We ran HSE06 ΔSCF on r2SCAN geometries on In on Zn's site in InGaZnO4 (P2/m) (Ga and Zn ordered in rows, charge +1, atom: O with 2 Ga at 1.94 to 1.95 Å, 1 Zn at 2.07 Å and 1 In at 2.25 Å, 2.2 Å from the defect) (remark: such values missed their lab check) and found that its O 1s BE shift referenced to the same crystallographic site in the pristine host is 0.84 eV and its O 1s core-level binding energy shift relative to the average over O sites in the perfect crystal is 1.11 eV.